[RPBE on r2SCAN geometries] La atom occupying an Ti site in amorphous TiSi, avg. over sites (remark: not checked against measurements; a learned potential made the glass; some hops differ from the host atom's; sites were chosen for an easy hop of the host's atom): binding energy to a neighbouring Ti vacancy (positive if they attract) = 0.85 eV